First-principles data

non-crystalline SiO2, one Kr atom, transition state with closest guest–host pair Kr···O at 2.69 Å, in one cell's bottleneck, bounded by a ring of 8 Si plus 8 O and centred 2.05 Å from the nearest atom of the glass without the guest | r2SCAN+rVV10 (remark: a learned potential made the glass) | highest harmonic frequency of the guest (host atoms fixed) 170 cm-1 | 2nd highest harmonic frequency of the guest (host atoms fixed) 120 cm-1
4H-SiC, Cl_C–v_Si center, 4H polytype, charge +2, spin 3/2, on the hexagonal site of Si and the quasi-cubic site of C, about Cs symmetry, nucleus: Si with 4 C at 1.85 to 1.90 Å, 1.85 Å from the atom with the most spin, mean of 2 alike | HSE06 (remark: a state with opposed spins is lower; the ground state is unsure; the isotropic part lacks core polarization) | ²⁹Si A-tensor principal component of least magnitude 10.8 MHz | ²⁹Si A-tensor principal component of second-largest magnitude 11.1 MHz | largest-magnitude principal value of the ²⁹Si hyperfine tensor 11.3 MHz
2H-MoTe2 [P63/mmc], Si on Te's site | r2SCAN+rVV10 with HSE06 band edges (remark: a lower state may be missing; such peaks were too low in GaN) | luminescence band maximum for radiative capture of a hole by the defect with charge -1 0.63 eV
the reaction SiH3OCH3* → CH3O* + SiH3* on Si-terminated TaSi2(10-12) | RPBE//rev-vdW-DF2 | activation energy (E_a) relative to the adsorbed reactant state 0.18 eV | energy of the activated complex relative to the reactant in the gas phase -0.05 eV
amorphous InGaZnO_x (In/Ga/Zn molar ratio 1/1/2), Ga atom (bonded to 4 O at 1.80 to 1.92 Å) (the lower in coupling of 2 such), melt-quench model no. 2, without defects | r2SCAN (remark: such values missed their lab check; a learned potential made the glass) | ⁷¹Ga quadrupole coupling C_Q (eQV_zz/h) 22.9 MHz | quadrupole asymmetry parameter η 0.17
FeH(CO)3(g) dissociating to FeH(CO)2(g) and CO(g) | r2SCAN-D4//ωB97X-D3(BJ) (remark: not checked against measurements; a ground state's spin is unsure) | bond dissociation energy (BDE) at 0 K 2.25 eV
an O vacancy with added N near the interface of amorphous SiO2 on amorphous InGaZnO4 (model 2), 6.6 Å into the amorphous InGaZnO4 from interface 1 | HSE06 (remark: one site in one model; the glass itself may hold the carrier; includes a wider rearrangement of the stack; an unsure charge correction; this method missed its lab check) | E_t − E_v (+4/-1), a-InGaZnO4 1.69 eV
wurtzite Al0.67Sc0.33N with Zn on 2.08% of the cation sites and O on 2.08% of the anion sites, stress-free, one quasi-random Al31Sc16ZnN47O cell, single domain | r2SCAN+rVV10 (remark: this method missed its lab check) | d33 piezoelectric coefficient 27.3 pm/V | d31 piezoelectric coefficient -9.6 pm/V | d15 piezoelectric coefficient -2.6 pm/V | effective piezoelectric coefficient d33,f of a clamped film along c 14.21 pm/V
La in place of Zr at the 180° domain wall on (100) in polar orthorhombic (Pca21) ZrO2, with the tetragonal pattern reversed and the polar layers in register, charge -1, defect at (0, 0, 0) of the non-polar parent's cell, one defect per 51 Å² of wall | r2SCAN+rVV10 | shortest bond length of La at its most favorable position at the domain wall 2.23 Å | AIM charge of La (Bader partitioning) at its optimal site at the domain wall 2.14 e | shortest lanthanum bond in the energetically preferred domain 2.22 Å | La Bader charge in the more stable domain 2.14 e
thermal atomic layer deposition of TiSi2 from Ti(CH3)Cl3 and then SiH2Cl2 on the silicon-terminated C54-TiSi2(111) surface, doses: 10 Pa for 2 s then 100 Pa for 10 s, with 5 s purges | a mean-field microkinetic model on optB88-vdW//rev-vdW-DF2 (worse than guessing on published processes) (remark: this model missed its lab check; the model has no sink for the precursor's carbon, so any that stays limits growth; saturation is unsure, as dense layers rebuild the surface; no growth of TiSi2, with solid C favoured; that may be false, as this functional puts deposition too far uphill; not yet steady) | net Si atom uptake per ALD cycle at 400 °C 0.00 atoms/nm² | net Ti atom uptake per ALD cycle at 400 °C 0.00 atoms/nm²
the gas-phase reaction In(NEtMe)3 + NH3 → In(NH2)(NEtMe)2 + HNEtMe | ωB97M-V//PBE0-D3(BJ) (remark: not checked against measurements; the saddle lies below the separated products; the reactants first form a complex; the barrier from the reactants' complex may be much higher) | one-step barrier height in enthalpy at 298 K with respect to the free reactants -29.9 kJ/mol | ΔG‡ (298 K, 1 bar), one step, relative to separated reactants 18 kJ/mol | ΔG‡ (500 K, 1 bar), one step, relative to separated reactants 52 kJ/mol | ΔG‡ (700 K, 1 bar), one step, relative to separated reactants 84 kJ/mol
single substitutional F impurity in the surface plane of Ru(10-10), fluorine relaxes away from the ideal site | rev-vdW-DF2 (remark: this method missed its lab check on pure metals) | F_Ru defect formation energy with chemical potentials fixed by gas-phase HF minus ½ H2 for F and the elemental solid for Ru 0.35 eV | E_seg (vs. equivalent site 4.6 Å deep, negative when this site is preferred) -4.06 eV